Simulation summary

We ran HSE06 on YPbSnI<sub>7</sub> [Cm] and found that its calculated E<sub>g</sub> is 2.7 eV.
We ran mBEEF on Cu<sub>4</sub>AgLi<sub>5</sub> [Cmmm] (-0.75% [100] uniaxial strain) and found that its calculated E<sub>g</sub> is 0.0 eV.
We ran r²SCAN+rVV10 on TiZrTaSe6 [P3m1] (+0.75% biaxial strain in the (0001) plane) and found that its calculated E<sub>g</sub> is 0.0 eV.
Experiment gives PtMo3 (Pm-3n) a band gap of 0 eV (A15, a metal, no gap). When A15 PtMo<sub>3</sub> [Pm-3n] is calculated with HISS, the calculated E<sub>g</sub> is 0.0 eV.